DFT results

- Al$_3$InSi$_2$S$_2$ (space group C2, no. 5): HSE06 (remark: doubtful: it includes the strain energy of another functional's geometry) formation energy referenced to the I$\bar{4}$2d phases of Al$_2$SiS and In$_2$SiS -3.119 meV per atom
- AlInSiS (space group Cc, no. 9): HSE06 (remark: doubtful: it includes the strain energy of another functional's geometry) formation energy referenced to the I$\bar{4}$2d phases of Al$_2$SiS and In$_2$SiS -8.886 meV per atom